Computed values

According to r²SCAN, Ba2TaNbO6 (P4/mmm) has a cell volume per atom of 13.8 Å³ per atom.

According to GGA-PBEsol, AuRhGeS4 (Imma) (-0.75% isotropic strain within the (100) plane) has an E_strained − E_unstrained of 1.176 meV atom⁻¹ and an average of the two in-plane principal stresses (tension taken as positive) of -1.292 GPa.

At the HSEsol level, C10H8Br2F2N2Pd (P-1) (at a pressure of 0.5 GPa) shows a calculated energy gap of 3.65 eV.

According to PET-OMAD-S (machine-learned potential), MgSnTe2 (P4/nmm) has a shear modulus (VRH average) of 24.56 GPa, a VRH-averaged elastic modulus E of 62.48 GPa, a C11 of 76.14 GPa, a C12 of 43.99 GPa, a C13 of 14.63 GPa and a C33 of 112.6 GPa.

At the PET-MAD-S 1.6 (machine-learned potential) level, Ga3PAsSb (P3m1) (P3m1 configuration, 8% heteroatomic pairs) shows a cell volume per atom of 23.9 Å³ per atom.

According to r²SCAN, BaLaGe2 (Cmcm) has a cell volume per atom of 30.3 Å³ per atom.

At the HSEsol level, Fe2TeS6 (P42/mnm) shows a highest spin moment of any atom of 3.021 μ_B.

At the HSE level, Cs2KGaF6 (Fm-3m) (+3% uniaxial strain along [001], other dimensions held) shows a calculated lowest direct bandgap of 8.295 eV, an E_strained − E_unstrained of 2.450 meV atom⁻¹ and a uniaxial tensile stress (negative in compression) of 1.632 GPa.

According to r²SCAN, CaGaSn (P63/mmc) (at a pressure of 1 GPa) has a calculated energy gap of 0.00 eV.

At the HSE06+D3 level, Nb2Re2S7Te (Pm) (+1.5% strain along the [010] axis, no transverse cell relaxation) shows a calculated lowest direct bandgap of 1.550 eV, an E_strained − E_unstrained of 3.153 meV atom⁻¹ and a uniaxial tensile stress (negative in compression) of 3.127 GPa.

At the r²SCAN level, Mg2Pb3S3Se2 (Imm2) (at 4 GPa) shows a cell volume per atom of 22.9 Å³ per atom.

According to GGA-PBEsol, In4SnS4 (Pa-3) has a mh* (harmonic average over directions) of 0.482 mₑ.

At the r²SCAN level, Mn2Co21B6 (Fm-3m) (remark: doubtful) shows a cell volume per atom of 9.7 Å³ per atom.

According to r²SCAN, Co4Ni3Ir (P2/m) has a density of states N(E) averaged over approximately EF ± 0.2 eV of 0.906 states/eV per atom, a spin polarisation of the electronic states near the Fermi level of -63.52 % and a highest spin moment of any atom of 2.089 μ_B.

According to r2SCAN+rVV10, NiPtBi3 (P21/m) (-1.5% uniaxial strain along [001]) has a density of states N(E) averaged over approximately EF ± 0.2 eV of 0.513 states/eV per atom.

At the r²SCAN level, Zr5WZn2 (I4/mmm) (-1% isotropic strain within the (110) plane) shows a cell volume per atom of 19.5 Å³ per atom.